Simulation summary

Task: estimate the r²SCAN ΔSCF result for F on O's site next to Si on Zr's site in monoclinic ZrO2 in P21/c (charge -1, on the O site with 4 Zr at 2.15 to 2.27 Å, atom: Zr with 6 O at 2.01 to 2.22 Å and 1 F at 2.21 Å, 2.2 Å from the defect) (remark: such values missed their lab check, which had only other elements; less sure, as charge may have moved towards the hole).
Answer: Zr 3d core-level binding energy shift from the defect-free crystal -0.48 eV and screening contribution to the Zr 3d binding-energy shift with respect to the pristine crystal -0.35 eV